Computed values

Q: What does optB88-vdW//r2SCAN+rVV10 give for the reaction RuCp2 → C10H9Ru* + H* (by C-H scission; RuCp2 = bis(cyclopentadienyl)ruthenium) at a full inhibitor layer of ethanol (bound by EtOH → C2H5O* + ½ H2; 5.7 per nm²) on bare Ru(0001) (1.57 nm² cell) (remark: not checked against measurements; the inhibitors move aside, over an unknown barrier)?
A: The reaction energy with the products still adsorbed, referenced to the separated reactants is 0.31 eV.

Q: What does HSE06-D3(BJ)//r2SCAN+rVV10 give for the etch step (*O)3Si(CH3) + HF(g) + NH3(g) → (*O)2SiF(CH3) + *OH + NH3(g) (HF breaking the Si-O back bond, with NH3 as the proton's relay) on amorphous SiO2 with 4.1 Si-CH3 per nm² (at the Si that starts bonded to O at 1.62, O at 1.64, O at 1.67 and C at 1.85 Å, whose 1.62 Å bond breaks, 1.45 nm² cell) (remark: not checked against measurements; may include the release of crowding strain; one patch of a glass that a learned potential made; one site of one small amorphous model)?
A: The net energy change from isolated reactants to isolated products is -0.07 eV and the reaction energy ΔEr (free reactants to adsorbed products, desorption excluded) is -0.59 eV.

Q: What does r2SCAN+rVV10//rev-vdW-DF2 give for NH3* + Cl* -> NH2* + HCl* on Mo (321) (remark: not checked against measurements)?
A: The ΔEr (each adsorbed species calculated separately) is 1.53 eV.

Task: estimate the rev-vdW-DF2 result for the H-transfer step from adsorbed CH3CH2CH to the Rh(211) surface, CH3CH2CH* → CH3CH2C* + H* (remark: not checked against measurements).
Answer: ΔEr (each adsorbed species calculated separately) -0.59 eV